First-principles data

Compound; System; Functional; Remark; ΔE_seg from atomic layer 6 to a fourfold site of atomic layer 2 (top layer = 1), negative if favourable [eV]; Layer-6-to-layer-2 threefold-site segregation energy, negative if favourable [eV]; E(layer 4) − E(layer 6) [eV]
adsorbate-free InAs(001)-β2(2×4); neutral Si atom on In's site, slab model with a 2.96 nm² lateral cell; rev-vdW-DF2//r²SCAN+rVV10; r2SCAN+rVV10 missed its lab check; -0.07; 0.34; -0.12